Simulation summary

methylated amorphous SiO2 (a model of SiOCH), with 2.8 Si-CH3 and 1.4 OH per nm², reaction [C2H3O2]* + HfCl4 → Cl* + [C2H3O2]HfCl3 at a full inhibitor layer of acetic acid (bound by AcOH + OH* → C2H3O2* + H2O; 0.7 per nm²), 1.45 nm² cell, gas at 10 Pa | transition-state theory on rev-vdW-DF2//r²SCAN+rVV10 (remark: not checked against measurements; one patch of a glass that a learned potential made; the slab may have a lower form; with estimated vibrations) | log10 of the surface reaction rate constant relative to the adsorbed state, k in s⁻¹, T = 250 °C: -0.8